First-principles data

With HSE06 (partly with r2SCAN force constants) + T-matrix and Boltzmann transport, we obtain for V on Si's site in 3C-SiC (space group F-43m) (charge +1, no free-carrier scattering, 1e20 defects/cm³) (remark: the same calculation in r2SCAN missed its lab check on dopants that give free carriers; the defect's scattering is probably a little low; may not be converged in the phonon mesh; from a small supercell, whose images affect the defect strongly) a LTC at 300 K with the defect modelled solely by changes in interatomic force constants of 392 W/m·K.
Calculations on germanium on the aluminum site in α-Al2O3 (space group No. 167) (charge +1, no free-carrier scattering, 1e20 defects/cm³, averaged over directions) with r2SCAN + T-matrix and Boltzmann transport (remark: this method missed its lab check on dopants that give free carriers; the defect's scattering is probably a little low) yield a LTC at 300 K with the defect modelled solely by changes in interatomic force constants of 38.5 W/m·K.
Calculations on silver on the aluminum site in wurtzite AlN (space group No. 186) (charge -2, no free-carrier scattering, 1e20 defects/cm³, averaged over directions) with r2SCAN + T-matrix and Boltzmann transport (remark: this method missed its lab check on dopants that give free carriers; the defect's scattering is probably a little low) yield a LTC at 300 K with the defect modelled solely by changes in interatomic force constants of 159 W/m·K.
Calculations on boron on the gallium site in alpha-Ga2O3 (space group No. 167) (neutral, B relaxed off the site, 1e20 defects/cm³, averaged over directions) with HSE06 (partly with r2SCAN force constants) + T-matrix and Boltzmann transport (remark: the same calculation in r2SCAN missed its lab check; the change in the bonds probably reaches beyond the atoms calculated) yield a phonon thermal conductivity at 300 K with the defect's mass mismatch but unchanged force constants of 14.3 W/m·K and a LTC at 300 K with the defect modelled solely by changes in interatomic force constants of 12.3 W/m·K.
Calculations on scandium on the indium site in ZnInGaO4 (space group No. 160) (ordered model, neutral, 1e20 defects/cm³, averaged over directions) with PBEsol (partly with r2SCAN force constants) + T-matrix and Boltzmann transport (remark: the same calculation in r2SCAN missed its lab check; the real, disordered material conducts heat much less well) yield a phonon thermal conductivity at 300 K with the defect's mass mismatch but unchanged force constants of 22.0 W/m·K and a LTC at 300 K with the defect modelled solely by changes in interatomic force constants of 22.9 W/m·K.